DFT results

We ran r²SCAN on CaIn9Sc2 (P4/mmm, #123) and found that its density of states within about 0.4 eV of the Fermi level is 0.446 states/eV per atom.
We ran r²SCAN on AuIr2Si2(1 0 1) surface (I4/mmm, #139) (slab thickness = 10.4 Å) and found that its surface energy is 2.07 J/m2.
When a vanadium substitutional on tantalum (site 1 of 2) in AsNbPTa (Pc, #7) (site fraction 1/8) is calculated with HSE06 (remark: doubtful: it includes the strain energy of another functional's geometry), the substitution energy is 0.60 eV.
We ran OFR2 on the point defect Ga_Pt (site 1 of 3) in CuNi4Pt5 (P4/mmm, #123) (20% Ga-doped) and found that its density of states within about 0.4 eV of the Fermi level is 0.978 states/eV per atom, its spin polarisation near the Fermi level is -28.87 %, its net spin moment of the cell is 2.903 μB and its largest spin moment on one atom is 0.859 μB.